DFT results

Q: What does DFT-r2SCAN give for a Ga atom (bonded to 4 O; 2.70 Å from the defect) at an O vacancy holding one H (charge -1; as H on metal; the missing O was bonded to 2 In and 1 Ga; nearest metals In at 1.6 Å, In at 2.0 Å, In at 2.9 Å, In at 3.5 Å and Ga at 3.5 Å) in amorphous InGaZnO4 of low density (5.24 g/cm³) (remark: not checked against measurements; a learned potential made the glass; metals trap two of the electrons, and in HSE06 such forms are almost never as stable as charge +1; without the cell's charged background, about 0.2 eV higher per unit of positive charge; with the core hole its sign may differ)?
A: The initial-state Ga 1s binding-energy shift (relative to its element's mean in the defect-free film) is -0.15 eV and the initial-state Ga 1s binding-energy shift (relative to the same atom without the defect) is -0.69 eV.

Task: estimate the r2SCAN ΔSCF on r2SCAN+rVV10 geometries result for a C atom (in a molecule with no bond to the surface; bonded to 2 H, N and C; one of 2 alike) of intact adsorbed SiMe3(NEt2) on OH-terminated α-cristobalite SiO2(101) bearing 4.9 single Si–OH groups per square nanometer (surface coverage 0.61 nm⁻²) (remark: not checked against measurements).
Answer: core-level C 1s binding-energy shift (relative to C bonded to 2 H, N and C in gaseous SiMe3(NEt2)) -0.02 eV, initial-state part of the C 1s shift (relative to C bonded to 2 H, N and C in gaseous SiMe3(NEt2)) 0.68 eV and final-state (screening) part of the C 1s shift (relative to C bonded to 2 H, N and C in gaseous SiMe3(NEt2)) -0.70 eV

Q: What does ωB97M-V//r2SCAN+rVV10 give for ClF3 adsorbed on fluorinated monoclinic HfO2(001), with 7.6 bridging F per nm² (coverage 0.95 per nm², intact) (remark: not checked against measurements; one of several forms of this termination; the surface is metastable, as it has a lower form; at best metastable, as a reacted form is lower in r2SCAN+rVV10)?
A: The adsorption energy (negative if bound) is -0.89 eV.

Q: What does B2GP-PLYP-D3(BJ)//ωB97X-D3(BJ) give for gas-phase negative ion formation via e⁻ + MoO2Br → MoOBr + O⁻ (remark: not checked against measurements)?
A: The thermochemical threshold energy at 0 K is 5.13 eV.

Q: What does RPBE give for Mg at the Σ13 (510)[001] symmetric tilt grain boundary in fcc Cu (one solute atom per 0.98 nm²) (remark: the same calculation in r2SCAN missed its lab check)?
A: The segregation energy from a substitutional site in bulk Cu (negative if bound) (most stable site) is -0.88 eV.

Q: What does DFT-r2SCAN give for a Si dangling bond backed by three Si atoms near the interface of SiO2 on Si0.75Ge0.25(001) under strain to Si (0.8 Å into the Si0.75Ge0.25 from interface 2, total charge -1, reaction: Si-H + H in a bond of the channel → bare Si + H2) (remark: one path at one site in one model; the bonds that change differ from those named; the reactants have a lower arrangement; the same calculation in HSE06 missed its lab check)?
A: The energy of the initial state relative to the neutral dangling bond alone, H2 in the gas and an electron at the conduction edge of Si0.75Ge0.25 is 0.16 eV.

Q: What does rev-vdW-DF2//r2SCAN+rVV10 give for TaCl5 adsorbed on clean Mo(110) (slab cell with a surface area of 1.12 nm²) (remark: this method missed its lab check on desorption)?
A: The molecular adsorption energy (negative if bound) is -4.31 eV.

Q: What does transition-state theory on HSE06-D3(BJ)//r2SCAN+rVV10 give for the reaction O-H* + SiMe2(nOct)(NMe2) → O-SiMe2(nOct)* + HNMe2 (SiMe2(nOct)(NMe2) = (dimethylamino)dimethyl(octyl)silane) on amorphous Al2O3 surface bearing 7.2 OH groups per nm² (supercell area 2.22 nm², p_gas = 10 Pa) (remark: not checked against measurements; one patch of a glass that a learned potential made; the slab has a lower form)?
A: The Arrhenius activation energy of desorption of the gaseous product (250 °C) is 0.40 eV and the log10 of the rate constant of desorption of the gaseous product in s⁻¹ (250 °C) is 12.3.

Q: What does PBEsol on r2SCAN+rVV10 geometries give for paired Y_Hf and V_O at the 180° DW on (110) in o-Hf0.5Zr0.5O2 (Pca2_1) (with the tetragonal pattern reversed and the polar layers in register, cations ordered in planes that alternate along c, charge +1, defect at (0, 0, 0) and (0.25, -0.25, -0.25) of the non-polar parent's cell, 3-fold O site, one defect per 74 Å² of wall, wall moving with oxygen crossing the cation plane) (remark: not checked against measurements; the defect changes its form as the wall passes; a layer can be half reversed, so the wall's places are only nominal; the wall slides freely from some places; depends on the cell's width; uncorrected for its images' field, which can attract the wall)?
A: The highest overall climb for the wall to pass the defect (easier direction) is 1.029 eV and the highest overall climb for the wall to pass the defect (harder direction) is 1.258 eV.

Q: What does r2SCAN ΔSCF on HSE06 geometries give for a Si atom (bonded to 1 O at 1.68 Å and 2 Si at 2.40 Å; 2.5 Å from the defect's centre; 1.3 Å into the Si from the interface) at a regular Si-Si bond with added F (charge -1; 1.2 Å into the Si from the interface) in a stack of nitrided SiO2 on (001) silicon (remark: atoms' shifts narrowly missed their lab check; one small model of the interface; atoms move off their sites; the frozen core made Si's shifts 12% too large in test molecules)?
A: The core-level Si 2p binding-energy shift (relative to the mean line inside the Si without the defect) is -0.03 eV.

Task: estimate the B2GP-PLYP-D3(BJ)//ωB97X-D3(BJ) result for the gas-phase ion-pair formation e⁻ + Bi(OMe)3 → Bi(OMe)2⁻ + OCH3⁺ (rearranged) + e⁻ (remark: not checked against measurements).
Answer: thermochemical threshold energy at 0 K 8.52 eV

Q: What does binary-encounter-Bethe (BEB) theory on Hartree-Fock orbitals with an ωB97M-V threshold give for gaseous MoCl5(NHMe2) (name: pentachloro(dimethylamine)molybdenum) (remark: not checked against measurements; its ionization threshold is unsure; Hartree-Fock's electronic state may differ from DFT's)?
A: The electron-impact ionization rate coefficient (Maxwellian electrons, kT = 2 eV) is 4.2e-16 m³/s, the electron-impact ionization rate coefficient (Maxwellian electrons, kT = 3 eV) is 4e-15 m³/s, the electron-impact ionization rate coefficient (Maxwellian electrons, kT = 5 eV) is 3e-14 m³/s and the electron-impact ionization rate coefficient (Maxwellian electrons, kT = 10 eV) is 1.7e-13 m³/s.

Task: estimate the optB88-vdW//r2SCAN+rVV10 result for the reaction [C4H10O3P]H* + MoO2Cl2 → [C4H10O3P]MoOCl2(OH)* at a full inhibitor layer of butylphosphonic acid (bound by BuPO3H2 + OH* → PC4H10O3* + H2O; 4.5 per nm²), less one molecule per cell, on hydroxylated m-ZrO2(-111) surface (4.5 bridging OH/nm²) (slab cell with a surface area of 1.33 nm²) (remark: not checked against measurements; a chelated product may be lower; the reference layer relaxed to a lower form).
Answer: reaction energy (from the separated reactants to the adsorbed products) -0.30 eV

Task: estimate the DFT-r2SCAN result for an O atom (bonded to 2 In and 1 Zn; 2.47 Å from the defect) at an O vacancy (charge +2; the missing O was bonded to 2 In and 2 Zn; nearest metals In at 2.2 Å, Zn at 2.2 Å, Zn at 2.2 Å, In at 2.3 Å and Zn at 3.6 Å) in amorphous InGaZnO_x (In/Ga/Zn molar ratio 5/1/6) (remark: not checked against measurements; a learned potential made the glass; includes a lasting rearrangement of the glass; without the cell's charged background, about 0.2 eV higher per unit of positive charge; with the core hole its sign may differ).
Answer: initial-state O 1s binding-energy shift (relative to its element's mean in the defect-free film) 0.21 eV and initial-state O 1s binding-energy shift (relative to the same atom without the defect) 0.58 eV

Task: estimate the CCSD(T)//ωB97X-D3(BJ) result for the gas-phase dissociation SeF → Se + F (remark: not checked against measurements).
Answer: bond dissociation energy at 0 K 3.36 eV

Task: estimate the PBEsol (partly with r2SCAN force constants) + T-matrix and Boltzmann transport result for Ba on Si's site in 4H-SiC (space group P63mc) (4H polytype, quasi-cubic (k) Si site, charge -2, no free-carrier scattering, 1e20 defects/cm³, averaged over directions) (remark: the same calculation in r2SCAN missed its lab check on dopants that give free carriers; the defect's scattering is probably a little low; from a small supercell, whose images affect the defect strongly).
Answer: lattice thermal conductivity at 200 K 158 W/(m K), lattice thermal conductivity at 400 K 96.3 W/(m K) and lattice thermal conductivity at 600 K 72.7 W/(m K)

Task: estimate the scalar-relativistic CCSD(T) result for a single gas-phase pair of neutral Be and Lu atoms (lowest-lying state found, central collision (b = 0), energy in the centre-of-mass frame) (remark: not checked against measurements).
Answer: distance of closest approach (at 1 eV) 2.020 Å, distance of closest approach (at 30 eV) 1.064 Å, distance of closest approach (at 100 eV) 0.794 Å, distance of closest approach (at 300 eV) 0.572 Å, distance of closest approach (at 1000 eV) 0.3811 Å and distance of closest approach (at 3000 eV) 0.2441 Å

Q: What does r2SCAN-D4//ωB97X-D3(BJ) give for the gas-phase dissociative electron attachment e⁻ + Si(tBu)F3 → SiF3 + tBu⁻ (remark: not checked against measurements)?
A: The thermochemical threshold energy at 0 K is 3.76 eV.

Q: What does r2SCAN with spin–orbit coupling + Boltzmann transport with a constant relaxation time give for ZrOs2 (space group P6_3/mmc, #194) (r2SCAN-optimized geometry) (remark: the same calculation in r2SCAN missed its lab check on Hall coefficients for a constant mean free path)?
A: The ordinary weak-field Hall coefficient at 295 K (negative if electron-like) (field along a) is 0.894 ×10⁻¹⁰ m³/C, the ordinary weak-field Hall coefficient at 295 K (negative if electron-like) (field along c) is -4.38 ×10⁻¹⁰ m³/C and the ordinary weak-field Hall coefficient at 295 K (negative if electron-like) (averaged over directions) is -0.865 ×10⁻¹⁰ m³/C.

Task: estimate the rev-vdW-DF2 result for CH3CCHC(CH3)O on Al-terminated θ-CuAl2(001) (remark: this method missed its lab check).
Answer: formation energy (against CH4(g), H2O(g) and H2(g)) 3.40 eV

Q: What does r2SCAN+rVV10 with spin–orbit coupling give for isolated W adatom on an unsupported WSi2N4 monolayer (remark: such values missed their lab check)?
A: The transition level above valence band (+1/0) is 0.73 eV, the transition level below conduction band (+1/0) is 1.50 eV, the transition level relative to the vacuum level (+1/0) is -4.49 eV, the transition level above valence band (0/-1) is 1.82 eV, the transition level below conduction band (0/-1) is 0.41 eV and the transition level relative to the vacuum level (0/-1) is -3.40 eV.

Q: What does harmonic transition-state theory on RPBE//rev-vdW-DF2 give for hydrogen loss from adsorbed NH2 (NH2* → NH* + H*) on the Mo/Si-terminated (110) slab of tetragonal MoSi2 (remark: a much lower path may exist)?
A: The log10 of the forward rate constant in s⁻¹ (200 °C) is 1.7, the log10 of the forward rate constant in s⁻¹ (300 °C) is 3.7, the log10 of the forward rate constant in s⁻¹ (400 °C) is 5.2 and the log10 of the backward rate constant in s⁻¹ (300 °C, per site at unit coverages) is 0.3.

Q: What does scalar-relativistic PBE0 give for a single gas-phase pair of neutral Na and Re atoms (lowest state found, classical two-body scattering using the repulsive portion of V(R), COM collision energy) (remark: not checked against measurements)?
A: The momentum-transfer cross section (at 100 eV) is 3.63 Å², the momentum-transfer cross section (at 300 eV) is 2.14 Å², the momentum-transfer cross section (at 1000 eV) is 1.10 Å² and the momentum-transfer cross section (at 3000 eV) is 0.553 Å².

Q: What does r2SCAN on r2SCAN+rVV10 geometries give for reacted SiCl2 (inserted into a surface Ge-Si bond) on Si0.5Ge0.5(100)-(2×1):H with one H per dimer atom (surface coverage 0.82 nm⁻²) (remark: one random arrangement of the alloy; other products may be lower)?
A: The shift of the vacuum level by the adsorbate (relative to the adsorbate-free surface) is 0.30 eV.

Q: What does rev-vdW-DF2 give for an adlayer of NH3 on the Si-terminated (111) surface of CoSi2 (lateral cell area: 1.12 nm²) (remark: at best metastable in rev-vdW-DF2)?
A: The work function (5.4 per nm²) is 2.08 eV and the mean Bader charge per adsorbate (5.4 per nm²) is -0.10 e.

Task: estimate the LAK on r2SCAN geometries result for an O atom (bonded to 1 In and 2 Ga; 3.88 Å from the defect) at an O vacancy (charge 0; the missing O was bonded to 3 Ga; nearest metals Ga at 1.4 Å, Ga at 1.7 Å, Ga at 2.1 Å, Ga at 3.5 Å and Ga at 3.5 Å) in amorphous InGaZnO_x (In/Ga/Zn molar ratio 1/3/2) (remark: such values missed their lab check; a learned potential made the glass).
Answer: quadrupole coupling C_Q of ¹⁷O 3.03 MHz

Task: estimate the HSE06 on r2SCAN+rVV10 geometries result for antipolar orthorhombic (Pbca) HfO2 doped with 12.5 cat.% Sn (cell and ions relaxed to zero stress, single Hf28Sn4O64 SQS cell) (remark: not checked against measurements).
Answer: calculated band gap (counting any defect levels) 5.62 eV

Task: estimate the r2SCAN+rVV10 result for zinc and silicon co-doped AlN, hexagonal BN-like polymorph with planarity enforced, 8.33% and 8.33% of cation sites respectively (epitaxially strained to the (0001) plane of the wurtzite phase at -3% biaxial strain, single Al40Zn4Si4N48 SQS).
Answer: mean Bader charge of Al 2.52 e, mean Bader charge of Zn 1.07 e, mean Bader charge of Si 3.16 e and mean Bader charge of N -2.45 e

Task: estimate the r2SCAN + harmonic transition-state theory result for P migration by the interstitial mechanism in Rh (space group Fm-3m) (under 1 bar each of PH3 and H2, as if the solution stayed dilute and no compound formed) (remark: not checked against measurements; the small cell strains the saddle, raising its energy).
Answer: log10 of the permeability in atoms/(m s) (100 °C) -14.7, log10 of the permeability in atoms/(m s) (400 °C) 2.1 and log10 of the permeability in atoms/(m s) (800 °C) 10.1

Q: What does DFT (LDA) give for polar orthorhombic (Pca21) Hf0.5Zr0.5O2 with Al on 6.25% of the cation sites, Y on 6.25% of the cation sites and compensating vacancies on 3.12% of the O sites (stress-free, one quasi-random Hf14Zr14Al2Y2O62 cell)?
A: The mean static permittivity (at fixed strain) is 27.4, the static permittivity along the long axis a (at fixed strain) is 21.4, the static permittivity along b (at fixed strain) is 26.5 and the static permittivity along the polar axis c (at fixed strain) is 34.2.

Task: estimate the RPBE result for a carbon interstitial (C_i) in Ni (nickel) (space group Fm-3m, #225) (ferromagnetic state, energetically preferred site, 6-fold Ni-coordinated C, diamond as the carbon reference state) (remark: this method missed its lab check on heats of solution).
Answer: solution energy (without zero-point energy) 0.62 eV

Task: estimate the r2SCAN+rVV10//rev-vdW-DF2 result for the surface reaction SiF3CH3(a) → CH3(a) + SiF3(a) on Si-terminated MnP-structured RhSi(011) (axes b < a < c) (remark: not checked against measurements).
Answer: reaction energy (each species adsorbed separately) -0.93 eV